Simulation summary

Formula  Case  Functional  Remark  Result
CH3C(CH)C(CH2)CH2_ads → CH3C(C)C(CH2)CH2_ads + H_ads on aluminum-terminated RuAl(100)  -  r²SCAN+rVV10//rev-vdW-DF2  the same calculation in rev-vdW-DF2 missed its lab check  forward activation barrier from the adsorbed reactant 1.60 eV
cleavage of hydrogen from surface-bound SiH2I2, with SiHI2 and H both staying adsorbed, on tetragonal MoSi2(112) terminated by silicon  -  RPBE//rev-vdW-DF2  the reactant is unbound in this method, so this means little  forward activation barrier from the adsorbed reactant 0.32 eV
reaction TaCp(CO)2* → Ta(CO)2* + (Cp)* on Al-terminated Al3Ta(110)  -  optB88-vdW//rev-vdW-DF2  the same calculation in rev-vdW-DF2 missed its lab check; a much lower path may exist; DFT didn't follow the whole path  forward activation barrier from the adsorbed reactant 1.82 eV
the reaction SiCH3* → CH3* + Si* on Si-terminated Mo3Si(110)  -  r²SCAN+rVV10//rev-vdW-DF2  the same calculation in rev-vdW-DF2 missed its lab check  forward activation barrier from the adsorbed reactant 1.16 eV
SiHN(CH3)2(a) → SiN(CH3)2(a) + H(a) on the Mo(110) facet  -  RPBE//rev-vdW-DF2  -  forward activation barrier from the adsorbed reactant 0.02 eV
SiCl2OH* → SiClOH* + Cl* on Ru/Si-terminated RuSi(110) with the CsCl structure  -  RPBE//rev-vdW-DF2  -  forward activation barrier from the adsorbed reactant 0.67 eV
PF* + * → F* + P* on Ir(111), with * a surface site  -  optB88-vdW//rev-vdW-DF2  the same calculation in rev-vdW-DF2 missed its lab check  forward activation barrier from the adsorbed reactant 0.91 eV
formation of cyclo[CH2CHCHCHCHCHCHCH]* and H* from cyclo[CH2CHCHCHCH2CHCHCH]* on the Si termination of PtSi(011) (lattice constants b < a < c)  -  optB88-vdW//rev-vdW-DF2  the same calculation in rev-vdW-DF2 missed its lab check  forward activation barrier from the adsorbed reactant 0.85 eV
bond-breaking step that turns adsorbed AlClF2 into adsorbed AlClF plus fluorine adatom on Al/Rh-terminated RhAl(110)  -  optB88-vdW//rev-vdW-DF2  the same calculation in rev-vdW-DF2 missed its lab check  forward activation barrier from the adsorbed reactant 0.59 eV; apparent activation energy relative to the gas-phase reactant -1.46 eV
the reaction Cu(dmap)* → Cu(CH3N(CH3)CH2C(CH3)O)* + H* on Cu(111)  dmap: 1-dimethylamino-2-propoxide  RPBE//rev-vdW-DF2  the barrier may be too low, as DFT didn't follow the whole path  forward activation barrier from the adsorbed reactant 1.12 eV
CH3C(C)CC(CH)CH2(a) → CH2C(C)CC(CH)CH2(a) + H(a) on the Ru(10-15) facet  -  optB88-vdW//rev-vdW-DF2  the same calculation in rev-vdW-DF2 missed its lab check  forward activation barrier from the adsorbed reactant 0.41 eV
surface reaction CH3CH_ads → CH3_ads + CH_ads at the Al-terminated (001) surface of θ-CuAl2  -  optB88-vdW//rev-vdW-DF2  the same calculation in rev-vdW-DF2 missed its lab check  forward activation barrier from the adsorbed reactant 1.61 eV
bond-breaking step that turns adsorbed CH3CNCH2 into adsorbed CH3CNCH plus hydrogen adatom on Al/Ir-terminated IrAl(110)  -  rev-vdW-DF2  this method missed its lab check  forward activation barrier from the adsorbed reactant 0.46 eV
the reaction SiH3CH2CHCH2* → CH2CHCH2* + SiH3* on Ni/Si-terminated NiSi(111)  -  RPBE//rev-vdW-DF2  a much lower path may exist  forward activation barrier from the adsorbed reactant 1.53 eV; apparent activation energy relative to the gas-phase reactant 0.79 eV
PH3(a) → PH2(a) + H(a) on the Rh(211) facet  -  RPBE//rev-vdW-DF2  the saddle is mainly another motion than the bond's breaking  forward activation barrier from the adsorbed reactant 0.33 eV; apparent activation energy relative to the gas-phase reactant -0.83 eV
surface reaction cyclo[CCHCHCHCHCH]* → CHCHCHCHCHC* over the N/Ti-terminated (100) plane of TiN  -  optB88-vdW//rev-vdW-DF2  the same calculation in rev-vdW-DF2 missed its lab check  forward activation barrier from the adsorbed reactant 2.22 eV
CHNH(ads) → HCN(ads) + H(ads) on Ni-terminated δ-Ni2Si(100) (axes b < a < c)  -  rev-vdW-DF2  this method missed its lab check  forward activation barrier from the adsorbed reactant 1.42 eV
SiClN(CH3)2* → SiN(CH3)2* + Cl* on the Si-terminated C54-TiSi2(111) surface  -  RPBE//rev-vdW-DF2  -  forward activation barrier from the adsorbed reactant 0.43 eV
reaction Mo(N(CH3)2)(NH3)* → Mo(N(CH3)2)(NH2)* + H* on Mo/N-terminated β-Mo2N(001)  -  rev-vdW-DF2  this method missed its lab check  forward activation barrier from the adsorbed reactant 0.62 eV
reaction AlH(N(CH3)2)2* → AlH(N(CH3)2)* + N(CH3)2* on Al-terminated Al3Ti(110)  -  r²SCAN+rVV10//rev-vdW-DF2  the same calculation in rev-vdW-DF2 missed its lab check  forward activation barrier from the adsorbed reactant 1.12 eV; apparent activation energy relative to the gas-phase reactant -1.95 eV
the reaction CH3CHCH* → CH2CHCH* + H* on Al/Co-terminated CoAl(110)  -  rev-vdW-DF2  this method missed its lab check  forward activation barrier from the adsorbed reactant 0.91 eV
surface reaction SiFI2* → SiFI* + I* on the Si-terminated IrSi(011) surface (axes b < a < c)  -  optB88-vdW//rev-vdW-DF2  the same calculation in rev-vdW-DF2 missed its lab check; the saddle has no imaginary mode on a rigid slab  forward activation barrier from the adsorbed reactant 0.09 eV
reaction Ti(CH3)Cl2* → TiCl2* + CH3* on Al-terminated γ-TiAl(110)  -  RPBE//rev-vdW-DF2  may include the slab's own magnetism; the saddle has no imaginary mode on a rigid slab; the saddle is mainly another motion than the bond's breaking  forward activation barrier from the adsorbed reactant 0.74 eV
the reaction CNH2* → NH2* + C* on Ni(111)  -  rev-vdW-DF2  this method missed its lab check  forward activation barrier from the adsorbed reactant 1.87 eV
formation of AlCl2* and Cl* from AlCl3* on the Al/Ni-terminated NiAl(110) slab with Al preadsorbed at an areal density of 12.8 nm⁻²  surface cell area 0.94 nm²  r²SCAN+rVV10//rev-vdW-DF2  the same calculation in rev-vdW-DF2 missed its lab check on clean surfaces' barriers; the barrier may be too high, as the path starts above the reactants' lowest state; the surface itself rearranges  forward activation barrier from the adsorbed reactant 0.49 eV; apparent activation energy relative to the gas-phase reactant -1.16 eV; ΔEa,app (covered − clean), with gas-phase reference states 0.36 eV
Al(CH3)F2(a) → Al(CH3)F(a) + F(a) on the W(110) facet  -  r²SCAN+rVV10//rev-vdW-DF2  the same calculation in rev-vdW-DF2 missed its lab check  forward activation barrier from the adsorbed reactant 0.70 eV; apparent activation energy relative to the gas-phase reactant -1.55 eV
SiI3N(CH3)2_ads → SiI2N(CH3)2_ads + I_ads on silicon-terminated TaSi2(10-12)  -  RPBE//rev-vdW-DF2  the reactant is unbound in this method, so this means little  forward activation barrier from the adsorbed reactant 0.32 eV
the reaction SiHN(C(CH3)(NCH(CH3)2))(CH(CH3)2)* → iPr-amd* + SiH* on Co(0001)  iPr-amd: N,N'-diisopropylacetamidinate  rev-vdW-DF2  this method missed its lab check  forward activation barrier from the adsorbed reactant 0.35 eV